Calculated properties

La₂BaS₄ (space group Cmcm, No. 63); r2SCAN+rVV10; effective mass of electrons along the crystallographic a axis: 0.41 m_0; effective electron mass in the b direction: 0.74 m_0; effective electron mass in the c direction: 1.4 m_0
RbBa2MnCl8 (space group P-1); r2SCAN+U+rVV10; electron effective mass along an axis tilted 4 degrees from [011]: 5.5 m_0; m_e* at 4° from a: 12 m_0
C8H14CuN4O8 (space group P21/c); r2SCAN+rVV10; electron effective mass m_e* at 17° from c: 39 m_0
CuGdBaTeSe₂ (space group Cmcm, No. 63); r2SCAN+rVV10; effective mass of electrons along the crystallographic a axis: 0.36 m_0; effective electron mass in the c direction: 0.95 m_0; effective electron mass in the b direction: 1.3 m_0